First-principles data

When Hf(NMe2)4 adsorbed on bare NiSi(010), in the setting Pnma, whose b is the shortest axis (coverage 0.44 per nm², intact) is calculated with r2SCAN+rVV10 (remark: partly dissociated, with a bond stretched by over 18%; the thin slab distorts; the surface is metastable, as it has a lower form), the shortest interfacial Hf-Ni bond, adsorbate Hf to substrate Ni is 2.99 Å, the shortest interfacial Hf-Si bond, adsorbate Hf to substrate Si is 2.96 Å, the shortest interfacial N-Si bond, adsorbate N to substrate Si is 1.84 Å, the largest adsorption-induced change in Hf-N bond length is 0.381 Å, the largest adsorption-induced change in C-N bond length is 0.048 Å and the largest adsorption-induced change in C-H bond length is -0.010 Å.